polar o-phase (Pca21) HfO2 (001) film with 12 layers of metal ions and vacuum on both sides, polar axis c, with 2 H2O taken up on each face and 1 × (H⁺ taken off on the positive face and H⁺ added on the negative face) per 26 Å² cell
functional: r2SCAN+rVV10
remark: not checked against measurements
ratio of mid-film to bulk polar displacement along the bulk polar direction: 109 %
in-plane cation–anion polar displacement magnitude δ∥ at the film center: 0.002 Å
u_cation − u_anion at the slab center, projected on the normal pointing to the positive face: 0.312 Å

polar o-phase (Pca21) ZrO2 (001) film with 6 layers of metal ions and vacuum on both sides, polar axis c, with 1 × (F⁻ added on the positive face and H⁺ added on the negative face) per 27 Å² cell
functional: r2SCAN+rVV10
remark: not checked against measurements
ratio of mid-film to bulk polar displacement along the bulk polar direction: 110 %
in-plane cation–anion polar displacement magnitude δ∥ at the film center: 0.009 Å
u_cation − u_anion at the slab center, projected on the normal pointing to the positive face: 0.319 Å